formula	case	theory	remark	work function Φ of the adsorbate/substrate system [eV]
clean Ru(0001) surface	intact adsorbed Al(NMe2)3, adsorbed at an areal density of 0.99/nm²	r²SCAN on r²SCAN+rVV10 geometries	-	3.24
clean Ir(111) surface	adsorbed atomic Cl, adsorbed at an areal density of 0.98/nm²	r²SCAN on r²SCAN+rVV10 geometries	-	5.37
clean Mo(110) surface	adsorbed product of the step GaMe3 → GaMe2* + Me*, adsorbed at an areal density of 0.89/nm²	r²SCAN on r²SCAN+rVV10 geometries	the product may have lower forms	4.14
clean cubic TaN(100) in a distorted geometry	intact adsorbed iPrOH, adsorbed at an areal density of 0.65/nm²	r²SCAN on r²SCAN+rVV10 geometries	the thin slab distorts; the surface is metastable, as it has a lower form	2.74
bare (010) surface of NiSi (space group Pnma, b < a and b < c)	intact adsorbed CO2, adsorbed at an areal density of 0.89/nm²	r²SCAN on r²SCAN+rVV10 geometries	the thin slab distorts; the surface is metastable, as it has a lower form	5.41
clean CoSi₂(111) with the surface stacking sequence Si/Co/Si	reacted CF3COOH (split into OH (on Co and Si) and C2F3O (on Co and Si)), adsorbed at an areal density of 0.91/nm²	r²SCAN on r²SCAN+rVV10 geometries	other products may be lower	5.21
bare RuAl(110)	intact adsorbed pyrrole, coverage 1.00 per nm²	r²SCAN on r²SCAN+rVV10 geometries	-	3.77
clean TiN(100) slab	intact adsorbed SiF4, adsorbed at an areal density of 0.86/nm²	r²SCAN on r²SCAN+rVV10 geometries	-	3.31
clean W(110) surface	adsorbed atomic O, adsorbed at an areal density of 0.88/nm²	r²SCAN on r²SCAN+rVV10 geometries	-	4.87
clean NiAl(110) slab	intact adsorbed Al(NMe2)3, adsorbed at an areal density of 1.08/nm²	r²SCAN on r²SCAN+rVV10 geometries	-	3.79
clean Rh(111) surface	reacted Co(CO)3(NO) (split into C2CoNO3 (on Rh) and CO (on Rh)), adsorbed at an areal density of 1.01/nm²	r²SCAN on r²SCAN+rVV10 geometries	other products may be lower	5.70